DFT results

Formula	Space group	Case	Method	Remark	Calculated Eg^dir [eV]	measured
Zr₂Se₃S	Cm	-	DFT-HSE06	doubtful: the step to a band edge, which was taken from another method's bands, may not hold here	0.847	-
BiSbI₆	R3	isolated sheet, thickness of 2 layers	HSE06@PBE	-	2.870	-
orthorhombic lithium indium diselenide (010) surface	-	film thickness 4.2 Å	DFT-r2SCAN	-	2.737	bulk LiInSe2 (orthorhombic, Pna21): band gap 2.86 eV (direct)
beta-silicon nitride (0001) surface	P6₃/m	film thickness 7.3 Å	HSE03	-	2.981	bulk Si3N4 (c (cubic), Fd-3m): band gap 4.8 eV